DFT results

Rb2PdC2 (space group P-3m1), (11-20) surface, ending in Rb2PdC2 over Rb2PdC2 by DFT-r2SCAN -> outer atoms move out from slab middle (Rb) 0.03 Å, outer atoms move out from slab middle (Pd) -0.23 Å, outer atoms move out from slab middle (C) -0.24 Å
α-quartz SiO2 (space group P3221), As on Si's site next to C on Si's site by DFT-HSE06 (remark: the host may rearrange around As_Si–C_Si(-1); shallow levels aren't counted) -> lowest stable charge -1 e